Computed values

| Compound | Theory | Remark | Result |
|---|---|---|---|
| monolayer PdS₂ stacked on monolayer ZrS₂ | r²SCAN+rVV10 | - | interlayer adhesion energy 14.6 meV Å⁻²; interfacial distance 3.22 Å; interface dipole -0.129 eV |
| R-3m SrSn2As2(0001) on I4/mmm Ba2ZrO4(001) | r²SCAN+rVV10 with HSE06 band edges | this method failed a lab check: a barrier's change between two metals on one substrate | electron barrier height 2.89 eV; hole barrier height 1.72 eV |